Computed values

PET-OMat-S (machine-learned potential) gives Zr3VO8 (space group Immm) (remark: without LO-TO splitting) a maximum zone-center phonon frequency (no LO-TO splitting) of 751 cm^-1.
MACE-MPA-0 (machine-learned potential) gives CoPt (space group Pmma) (remark: without LO-TO splitting) a maximum zone-center phonon frequency (no LO-TO splitting) of 211 cm^-1.
SevenNet-0 (machine-learned potential) gives GePdPtSi (space group P21/m) (remark: without LO-TO splitting) a maximum zone-center phonon frequency (no LO-TO splitting) of 314 cm^-1.
MACE-MPA-0 (machine-learned potential) gives CdMgTe3Zn (space group P3m1) (remark: without LO-TO splitting) a maximum zone-center phonon frequency (no LO-TO splitting) of 252 cm^-1.
PET-OMAD-S (machine-learned potential) predicts that IrMoO5 (space group Amm2) (remark: without LO-TO splitting) has a maximum zone-center phonon frequency (no LO-TO splitting) of 893 cm^-1.
MACE-MPA-0 (machine-learned potential) gives NiRuSi2 (space group P21) (remark: without LO-TO splitting) a maximum zone-center phonon frequency (no LO-TO splitting) of 373 cm^-1.
PET-OMat-S (machine-learned potential) gives B2CoNi3 (space group Fmm2) (remark: without LO-TO splitting) a maximum zone-center phonon frequency (no LO-TO splitting) of 493 cm^-1.
MACE-MPA-0 (machine-learned potential) predicts that GeNiPt (space group Pmmn) (remark: without LO-TO splitting) has a maximum zone-center phonon frequency (no LO-TO splitting) of 251 cm^-1.
SevenNet-0 (machine-learned potential) gives CoMnScTa (space group P4mm) (remark: without LO-TO splitting) a maximum zone-center phonon frequency (no LO-TO splitting) of 264 cm^-1.
MACE-MPA-0 (machine-learned potential) predicts that ZrTi5N6 (space group C2/m) (remark: without LO-TO splitting) has a maximum zone-center phonon frequency (no LO-TO splitting) of 593 cm^-1.
PET-MAD-S 1.6 (machine-learned potential) gives AsNbPTa (space group Imm2) (remark: without LO-TO splitting) a maximum zone-center phonon frequency (no LO-TO splitting) of 356 cm^-1.
PET-OMAD-S (machine-learned potential) predicts that MoN2W (space group Pnnm) (remark: without LO-TO splitting) has a maximum zone-center phonon frequency (no LO-TO splitting) of 635 cm^-1.
SevenNet-0 (machine-learned potential) gives C2HfSi (space group P3m1) (remark: without LO-TO splitting) a maximum zone-center phonon frequency (no LO-TO splitting) of 787 cm^-1.
PBE gives CrHTi (space group Amm2) (remark: without LO-TO splitting) a maximum zone-center phonon frequency (no LO-TO splitting) of 1728 cm^-1.
MACE-MPA-0+D3(BJ) (machine-learned potential) gives MgCd4Se3Te2 (space group R3m) (remark: without LO-TO splitting) a maximum zone-center phonon frequency (no LO-TO splitting) of 252 cm^-1.
LDA predicts that BiGeSbTe4 (space group R3m) (remark: without LO-TO splitting) has a maximum zone-center phonon frequency (no LO-TO splitting) of 168 cm^-1.
PET-OMat-S (machine-learned potential) gives CoNiSi6Ti (space group I4mm) (remark: without LO-TO splitting) a maximum zone-center phonon frequency (no LO-TO splitting) of 401 cm^-1.
PET-MAD-S 1.6 (machine-learned potential) gives Sn2TiZr (space group Pmn21) (remark: without LO-TO splitting) a maximum zone-center phonon frequency (no LO-TO splitting) of 232 cm^-1.
LDA predicts that Cd2Cl6Hg (space group C2/m) (remark: without LO-TO splitting) has a maximum zone-center phonon frequency (no LO-TO splitting) of 233 cm^-1.
PBEsol gives Al5CuNiPt2 (space group P3m1) (remark: without LO-TO splitting) a maximum zone-center phonon frequency (no LO-TO splitting) of 323 cm^-1.
LDA predicts that Bi2GeSe2Te2 (space group R3m) (remark: without LO-TO splitting) has a maximum zone-center phonon frequency (no LO-TO splitting) of 188 cm^-1.
PET-OMat-S (machine-learned potential) predicts that Fe2GaN3 (space group Imm2) (remark: without LO-TO splitting) has a maximum zone-center phonon frequency (no LO-TO splitting) of 609 cm^-1.
EAM (force field) predicts that Fe4Ni (space group I4/m) (remark: without LO-TO splitting) has a maximum zone-center phonon frequency (no LO-TO splitting) of 366 cm^-1.
PET-OMat-S (machine-learned potential) predicts that Al5As3P2 (space group Imm2) (remark: without LO-TO splitting) has a maximum zone-center phonon frequency (no LO-TO splitting) of 424 cm^-1.
PBE predicts that AsPSnZn (space group R3m) (remark: without LO-TO splitting) has a maximum zone-center phonon frequency (no LO-TO splitting) of 302 cm^-1.
PBEsol predicts that AgCu (space group P3m1) (remark: without LO-TO splitting) has a maximum zone-center phonon frequency (no LO-TO splitting) of 232 cm^-1.
PBEsol gives Ni3Sn3Bi (space group Cm) (remark: without LO-TO splitting) a maximum zone-center phonon frequency (no LO-TO splitting) of 233 cm^-1.
PBE+D3(BJ) predicts that Bi2BrI5 (space group Cm) (remark: without LO-TO splitting) has a maximum zone-center phonon frequency (no LO-TO splitting) of 143 cm^-1.
PET-OMat-S+D3(BJ) (machine-learned potential) predicts that CaCdCl4 (space group C2/m) (remark: without LO-TO splitting) has a maximum zone-center phonon frequency (no LO-TO splitting) of 253 cm^-1.
rev-vdW-DF2 gives Br3Cl3Cr2 (space group R3) (remark: without LO-TO splitting) a maximum zone-center phonon frequency (no LO-TO splitting) of 332 cm^-1.
SevenNet-0 (machine-learned potential) gives Ge2NiPd (space group Pmn21) (remark: without LO-TO splitting) a maximum zone-center phonon frequency (no LO-TO splitting) of 229 cm^-1.
EAM (force field) gives CoCu2Ni2 (space group I4/mmm) (remark: without LO-TO splitting) a maximum zone-center phonon frequency (no LO-TO splitting) of 296 cm^-1.